DFT results

Within RPBE, F2 on TiN(111) terminated by a complete O layer in the following N positions, with H on one third of the O (coverage 1.08 per nm², reacted: split into 2 × F (on Ti), 1 F-F bond opened) (remark: an idealized termination) is found to have a shortest bond from adsorbate F to surface Ti of 1.82 Å.
octafluorocyclobutane adsorbed on bare C54-TiSi2(001) (undissociated, 0.64 molecules/nm²) was studied in rev-vdW-DF2 (remark: the thin slab distorts; the surface is metastable, as it has a lower form; at best metastable, as a reacted form is lower in r2SCAN+rVV10), where its shortest bond from adsorbate F to surface Ti equals 2.47 Å.